First-principles data

cubic SrTiO3(100) on tetragonal SnO(001)
functional: r2SCAN+rVV10 with HSE06 band edges
VBM of the film relative to the substrate: -1.83 eV
CBM of the film relative to the substrate: 1.27 eV

tetragonal InGaP2(100) [zincblende (110)] on tetragonal AlInAs2(112) [zincblende (110)], fit 3
functional: r2SCAN+rVV10 with dielectric-dependent hybrid r2SCAN band edges
remark: not checked against measurements
VBM of the film relative to the substrate: -0.19 eV
CBM of the film relative to the substrate: 0.12 eV

cubic GaAs(110) on tetragonal Ga2AsP(100) [zincblende (110)]
functional: r2SCAN+rVV10
remark: not checked against measurements
VBM of the film relative to the substrate: 0.19 eV
CBM of the film relative to the substrate: -0.27 eV

tetragonal HgCdTe2(001) [zincblende (100)] on cubic InSb(100)
functional: r2SCAN+rVV10 with dielectric-dependent hybrid r2SCAN band edges
remark: not checked against measurements
VBM of the film relative to the substrate: -0.27 eV
CBM of the film relative to the substrate: 0.16 eV